We ran PET-OMat-S (machine-learned potential) on Sn2Ge3Si3 (Cm) and found that its polycrystalline shear modulus in the Voigt-Reuss-Hill approximation is 33.34 GPa, its VRH-averaged elastic modulus E is 83.25 GPa, its isotropic Poisson ratio (VRH) is 0.248 and its H_V (empirical estimate) is 5.034 GPa. When GaAl4PSb4 (R3m) is calculated with MACE-MPA-0+D3(BJ) (machine-learned potential), the polycrystalline shear modulus in the Voigt-Reuss-Hill approximation is 26.60 GPa, the VRH-averaged elastic modulus E is 70.11 GPa, the elastic stiffness constant C11 is 104.5 GPa, the elastic stiffness constant C12 is 45.57 GPa, the elastic stiffness constant C13 is 39.79 GPa and the elastic stiffness constant C33 is 118.3 GPa. We ran PET-OMAD-S (machine-learned potential) on SnSi2Ge3 (Pmn2_1) and found that its polycrystalline shear modulus in the Voigt-Reuss-Hill approximation is 35.60 GPa, its VRH-averaged elastic modulus E is 90.37 GPa, its isotropic Poisson ratio (VRH) is 0.269, its H_V (empirical estimate) is 5.376 GPa, its polycrystalline P-wave velocity is 4.924 km/s and its polycrystalline shear wave velocity is 2.767 km/s. When CsKBr2 (R-3m) is calculated with PET-MAD-S 1.6+D3(BJ) (machine-learned potential), the polycrystalline shear modulus in the Voigt-Reuss-Hill approximation is 7.51 GPa, the VRH-averaged elastic modulus E is 19.05 GPa, the elastic stiffness constant C11 is 22.30 GPa, the elastic stiffness constant C12 is 6.36 GPa, the elastic stiffness constant C13 is 11.23 GPa and the elastic stiffness constant C33 is 21.86 GPa. We ran MACE-MPA-0 (machine-learned potential) on Ga8P6AsSb (Cm) and found that its polycrystalline shear modulus in the Voigt-Reuss-Hill approximation is 39.29 GPa, its VRH-averaged elastic modulus E is 100.1 GPa and its maximum zone-centre vibrational frequency of the computational cell is 358.7 cm^-1. When hexagonal WO3 (P6/mmm) is calculated with PBE, the polycrystalline shear modulus in the Voigt-Reuss-Hill approximation is 113.5 GPa, the VRH-averaged elastic modulus E is 280.6 GPa, the elastic stiffness constant C11 is 373.6 GPa, the elastic stiffness constant C12 is 86.85 GPa, the elastic stiffness constant C13 is 31.35 GPa and the elastic stiffness constant C33 is 561.1 GPa. We ran EAM (force field) on Ti2Co3Al3 (R3m) and found that its polycrystalline shear modulus in the Voigt-Reuss-Hill approximation is 36.71 GPa, its VRH-averaged elastic modulus E is 96.69 GPa, its elastic stiffness constant C11 is 169.5 GPa, its elastic stiffness constant C12 is 78.03 GPa, its elastic stiffness constant C13 is 52.56 GPa and its elastic stiffness constant C33 is 112.5 GPa. We ran SevenNet-l3i5 (machine-learned potential) on SnGe5N8 (Pm) and found that its polycrystalline shear modulus in the Voigt-Reuss-Hill approximation is 60.89 GPa, its VRH-averaged elastic modulus E is 159.7 GPa, its maximum zone-centre vibrational frequency of the computational cell is 870.3 cm^-1 and its mixing energy relative to Sn3N4 and Ge3N4 in the P63/m structure is 35.54 meV per atom. We ran PET-MAD-S 1.6 (machine-learned potential) on AlGa5P3As3 (Cm) and found that its polycrystalline shear modulus in the Voigt-Reuss-Hill approximation is 44.04 GPa, its VRH-averaged elastic modulus E is 109.6 GPa, its maximum zone-centre vibrational frequency of the computational cell is 411.9 cm^-1, its mixing energy relative to Al2PAs and Ga2PAs in the R3m structure is 3.944 meV per atom, its isotropic Poisson ratio (VRH) is 0.245 and its H_V (empirical estimate) is 6.650 GPa. When Ba2Mg3Hf2Co2 (P2/m) is calculated with PET-OMat-S (machine-learned potential), the polycrystalline shear modulus in the Voigt-Reuss-Hill approximation is 19.77 GPa, the VRH-averaged elastic modulus E is 50.89 GPa, the maximum zone-centre vibrational frequency of the computational cell is 219.3 cm^-1, the isotropic Poisson ratio (VRH) is 0.287, the polycrystalline P-wave velocity is 3.309 km/s and the polycrystalline shear wave velocity is 1.808 km/s. We ran SevenNet-0 (machine-learned potential) on MgCd2ZnS4 (Pm) and found that its polycrystalline shear modulus in the Voigt-Reuss-Hill approximation is 19.46 GPa, its VRH-averaged elastic modulus E is 52.26 GPa and its isotropic Poisson ratio (VRH) is 0.343. When Pd3PtS4 (Fmmm) is calculated with PBEsol, the polycrystalline shear modulus in the Voigt-Reuss-Hill approximation is 23.28 GPa, the VRH-averaged elastic modulus E is 65.68 GPa, the maximum zone-centre vibrational frequency of the computational cell is 431.7 cm^-1, the mixing energy relative to PtS and PdS in the P42/mmc structure is -0.825 meV per atom, the isotropic Poisson ratio (VRH) is 0.411 and the polycrystalline P-wave velocity is 4.596 km/s. We ran PBE on zinc-blende CdS (F-43m) and found that its polycrystalline shear modulus in the Voigt-Reuss-Hill approximation is 18.38 GPa, its VRH-averaged elastic modulus E is 50.25 GPa, its elastic stiffness constant C11 is 75.66 GPa, its elastic stiffness constant C12 is 56.41 GPa, its elastic stiffness constant C44 is 28.31 GPa and its isotropic Poisson ratio (VRH) is 0.367. Measurements on CdS (P63mc) find a Young's modulus of 45 GPa and a Poisson's ratio of 0.38. Measurements on CdS (hexagonal, P63mc) find a shear modulus of 15 GPa (polycrystal, 293 K). When Fe4SiGeO8 (F-43m) is calculated with CHGNet 0.3.0 (machine-learned potential), the polycrystalline shear modulus in the Voigt-Reuss-Hill approximation is 26.58 GPa, the VRH-averaged elastic modulus E is 74.62 GPa, the maximum zone-centre vibrational frequency of the computational cell is 685.4 cm^-1, the mixing energy relative to Fe2SiO4 and Fe2GeO4 in the Fd-3m structure is 2.839 meV per atom, the isotropic Poisson ratio (VRH) is 0.404 and the polycrystalline P-wave velocity is 5.753 km/s. We ran LDA on ZrTiCl8 (P2) and found that its polycrystalline shear modulus in the Voigt-Reuss-Hill approximation is 9.68 GPa, its VRH-averaged elastic modulus E is 24.87 GPa, its maximum zone-centre vibrational frequency of the computational cell is 460.7 cm^-1, its mixing energy relative to ZrCl4 and TiCl4 in the P2/c structure is 2.743 meV per atom and its isotropic Poisson ratio (VRH) is 0.285. When Al5PAs4 (I-4m2) is calculated with PET-MAD-S 1.6 (machine-learned potential), the polycrystalline shear modulus in the Voigt-Reuss-Hill approximation is 41.23 GPa, the VRH-averaged elastic modulus E is 103.3 GPa, the elastic stiffness constant C11 is 133.2 GPa, the elastic stiffness constant C12 is 24.93 GPa, the elastic stiffness constant C13 is 51.37 GPa and the elastic stiffness constant C33 is 106.5 GPa. We ran SevenNet-0 (machine-learned potential) on Hf2ZrCN (R3m) and found that its polycrystalline shear modulus in the Voigt-Reuss-Hill approximation is 55.59 GPa, its VRH-averaged elastic modulus E is 151.1 GPa, its elastic stiffness constant C11 is 292.4 GPa, its elastic stiffness constant C12 is 137.1 GPa, its elastic stiffness constant C13 is 126.4 GPa and its elastic stiffness constant C33 is 252.1 GPa. When CuAu-ordered InGaSb2 is calculated with PET-OMat-S (machine-learned potential), the polycrystalline shear modulus in the Voigt-Reuss-Hill approximation is 21.17 GPa, the VRH-averaged elastic modulus E is 53.72 GPa, the mixing energy relative to InSb and GaSb in the F-43m structure is 14.48 meV per atom, the isotropic Poisson ratio (VRH) is 0.269, the polycrystalline P-wave velocity is 3.538 km/s and the polycrystalline shear wave velocity is 1.990 km/s. When PdSeS (P2_1/c) is calculated with PET-MAD-S 1.6 (machine-learned potential) (remark: doubtful: it relaxed to a cell whose proportions differ from the given one's by over 8%), the polycrystalline shear modulus in the Voigt-Reuss-Hill approximation is 18.69 GPa and the VRH-averaged elastic modulus E is 46.63 GPa. When InAl2GaAs3Sb (Cm) is calculated with SevenNet-l3i5+D3(BJ) (machine-learned potential), the polycrystalline shear modulus in the Voigt-Reuss-Hill approximation is 24.49 GPa, the VRH-averaged elastic modulus E is 64.68 GPa, the maximum zone-centre vibrational frequency of the computational cell is 346.3 cm^-1, the mixing energy relative to InGa3As3Sb and InAl3As3Sb in the Cm structure is 9.377 meV per atom, the isotropic Poisson ratio (VRH) is 0.321 and the H_V (empirical estimate) is 3.698 GPa. We ran PBEsol on HgGaAlO4 (R3m) and found that its polycrystalline shear modulus in the Voigt-Reuss-Hill approximation is 37.34 GPa, its VRH-averaged elastic modulus E is 104.4 GPa, its elastic stiffness constant C11 is 223.4 GPa, its elastic stiffness constant C12 is 149.2 GPa and its elastic stiffness constant C13 is 129.3 GPa. When Al8AsP3Sb4 (I-4m2) is calculated with PET-MAD-S 1.6 (machine-learned potential), the polycrystalline shear modulus in the Voigt-Reuss-Hill approximation is 34.73 GPa, the VRH-averaged elastic modulus E is 87.69 GPa, the maximum zone-centre vibrational frequency of the computational cell is 375.4 cm^-1, the mixing energy relative to Al2AsSb and Al2PSb in the P-4m2 structure is 1.085 meV per atom, the isotropic Poisson ratio (VRH) is 0.263 and the H_V (empirical estimate) is 5.244 GPa. We ran PET-MAD-S 1.6 (machine-learned potential) on Li7Mg (Im-3m) and found that its polycrystalline shear modulus in the Voigt-Reuss-Hill approximation is 5.42 GPa, its VRH-averaged elastic modulus E is 14.40 GPa, its elastic stiffness constant C11 is 15.72 GPa, its elastic stiffness constant C12 is 13.01 GPa, its elastic stiffness constant C44 is 12.33 GPa and its maximum zone-centre vibrational frequency of the computational cell is 315.6 cm^-1. We ran MACE-MPA-0 (machine-learned potential) on LaSc (P4/mmm) and found that its polycrystalline shear modulus in the Voigt-Reuss-Hill approximation is 19.42 GPa, its VRH-averaged elastic modulus E is 49.25 GPa, its isotropic Poisson ratio (VRH) is 0.268, its polycrystalline P-wave velocity is 3.523 km/s, its polycrystalline shear wave velocity is 1.982 km/s and its Debye characteristic temperature from elastic data is 209.3 K.